DFT results

## aqueous cleavage of the Si-O bond of Si(OH)3-OSiH3 (a cluster model of SiO2) by water (helped by NH4⁺), 3 additional explicit waters, etchant concentration 1 mol/L, associative mechanism, alternative to the lowest-energy path located
ωB97M-V/C-PCM//B3LYP-D4 results
remark: this method missed its lab check
activation free energy at 25 °C (largest rise from the reactants or any earlier minimum): 97.2 kJ mol⁻¹

## an adatom of Ti on free-standing monolayer InSe
HSE results
remark: not checked against measurements
binding energy of the free neutral atom to the sheet (positive if bound): 2.27 eV

## a-SiO2 slab with 4.1 surface OH per nm², reaction [C2H3O2]* + Hf(MeCp)2Me(OMe) → Me* + [C2H3O2]Hf(MeCp)2(OMe) (Hf(MeCp)2Me(OMe) = methoxo(methyl)bis(methylcyclopentadienyl)hafnium) at a full inhibitor layer of acetic acid (bound by AcOH + OH* → C2H3O2* + H2O; 3.4 per nm²), surface cell area 1.45 nm², p = 10 Pa
transition-state theory on rev-vdW-DF2//r2SCAN+rVV10 results
remark: not checked against measurements; an unconfirmed saddle; one patch of a glass that a learned potential made; the slab has a lower form; with estimated vibrations
log10 of the surface reaction rate constant relative to the adsorbed state, k in s⁻¹, T = 250 °C: -6.4

## O-decorated interface (27.8 O/nm²) between two Si-terminated fluorite CoSi2(111) crystals, bottom-to-top order, close-packed directions parallel, both leads aligned
r2SCAN + Landauer transport results
remark: this method missed its lab check on sharp joins of pure metals; an idealized interface; may not be converged; tunneling, so only an order of magnitude; a lower structure may exist
resistance-area product: 16500 fΩ m²
average probability of electron reflection: 100 %
areal Landauer conductance: 6.059e-05 ×10¹⁵ S/m²

## rhodium aluminide (RhAl) [Pm-3m], W at the Al position (WAl)
RPBE + defect scattering theory results
remark: not checked against measurements
dilute-limit defect resistivity per at.%: 33.8 μΩ cm per at.%

## bare Cu(111), ordered monolayer of the amine C6H7N (R-NH2 → RNH2*, R = phenyl), 4.55 molecules per nm², 2 per cell
r2SCAN+rVV10 on rev-vdW-DF2 geometries results
remark: not checked against measurements
bare-surface work function Φ_0: 4.95 eV

## gaseous NHMe⁺, singlet, rearranged, cation of: methylaminyl radical
ωB97X-D3(BJ) results
zero point energy (ZPE): 1.484 eV
harmonic wavenumber of the lowest-frequency vibration: 948 cm-1
highest harmonic frequency ω_max: 3597 cm-1

## a-Ta2O5 slab with 4.7 surface OH per nm², reaction O-H* + HfCp2Me2 → O-Hf(C5H5)2Me* + CH4 (HfCp2Me2 = bis(cyclopentadienyl)dimethylhafnium), surface cell area 1.27 nm², p = 10 Pa
transition-state theory on rev-vdW-DF2//r2SCAN+rVV10 results
remark: this method missed its lab check on sticking probabilities; one patch of a glass that a learned potential made; the saddle covers only part of the step; the slab has a lower form
k_B T² d ln k/dT for the reaction from the adsorbed state at 250 °C: 0.25 eV
log10 of the surface reaction rate constant relative to the adsorbed state, k in s⁻¹, T = 250 °C: 10.1
log10(k_rev/s⁻¹) at 250 °C: -9.0
log10 of the reactive sticking coefficient at 250 °C: 0.0

## neutral Zr atom interacting with a neutral Ag atom in vacuum, lowest state identified, spin-unrestricted SCF
scalar-relativistic r2SCAN results
net number of unpaired spins at a separation of 2.4 Å: 3

## pseudomorphic Ta film on Ir(111), 2-monolayer film
r2SCAN+rVV10 results
work function Φ: 5.52 eV
min. distance, first deposited layer to substrate iridium atoms: 2.76 angstrom
Bader charge per atom in the first layer: 0.52 e
abs(μ_spin) per atom (Hirshfeld, top layer): 0.00 μ_B
d-band center of the top layer relative to the Fermi level: 1.05 eV

## m-zirconium dioxide, Re at the Zr position (ReZr), spin-polarized, total moment 2 μB at charge state -1 and 1 μB at charge state -2, not the lowest-energy structure but a metastable one at charge state -1
HSE results
remark: one charge is never the lowest (negative U); the spin is unsure; the host also self-traps holes; such energies were too low in their lab check
vertical transition energy for radiative hole capture, initial charge state -2: 3.81 eV

## silicon (Si), S-vacancy complex (SSi–VSi), spin magnetic moments of 0 and 1 μB in charge states 0 and -1, respectively
DD-r2SCAN results
remark: the spin is unsure; a lower electronic state was found; such values missed their lab check
ΔE_rel at q = 0, initial geometry q = -1: 0.22 eV
electron–phonon coupling strength (Huang–Rhys factor) in charge state 0, from the geometry of charge state -1: 14
effective vibrational quantum ħΩ at charge 0 along the generalized coordinate Q between charge states 0 and -1: 16 meV
ΔE_rel at q = -1, initial geometry q = 0: 0.17 eV
electron–phonon coupling strength (Huang–Rhys factor) in charge state -1, from the geometry of charge state 0: 14
effective vibrational quantum ħΩ at charge -1 along the generalized coordinate Q between charge states 0 and -1: 12 meV

## amorphous InGaZnO4 (cooled at 3 K/ps), In atom (bonded to 5 O; to 6 O without the defect; 2.69 Å from the defect) at an O vacancy holding one H (charge +1; as H on metal; the missing O was bonded to 3 In and 1 Zn; nearest metals Zn at 2.0 Å, In at 2.0 Å, In at 2.7 Å, In at 3.1 Å and Ga at 3.3 Å)
LAK on r2SCAN geometries results
remark: such values missed their lab check, which had only other elements; a learned potential made the glass
nuclear quadrupole interaction constant C_Q(¹¹⁵In): -130 MHz

## a free-standing (111) film of 2 cation layers cut from polar orthorhombic (Pca21) HfO2, polar axis c, with 1 × (OH⁻ added on the positive face and H⁺ added on the negative face) per 45 Å² cell
r2SCAN+rVV10 results
remark: not checked against measurements
mean nearest-neighbor cation–anion distance in cation layer 1 from the polarization's positive face: 2.112 angstrom
mean nearest-neighbor cation–anion distance in cation layer 2 from the polarization's positive face: 2.107 angstrom

## gaseous InMe(OtBu), name: (tert-butoxo)(methyl)indium
ωB97M-V//ωB97X-D3(BJ) results
ΔE for cation relaxation from the neutral equilibrium structure: -1.05 eV
anion relaxation energy (E_relaxed − E_neutral geometry): -0.35 eV

## neutral He atom interacting with a neutral Ti atom in vacuum, lowest-energy state found, with respect to the isolated atoms
scalar-relativistic CCSD(T) results
remark: not checked against measurements
interatomic potential at 0.05 Å: 8933.8 eV
interatomic potential at 0.07 Å: 5684.8 eV
interatomic potential at 0.1 Å: 3381.9 eV
interatomic potential at 0.125 Å: 2393.4 eV
interatomic potential at 0.15 Å: 1784.5 eV
interatomic potential at 0.2 Å: 1094.1 eV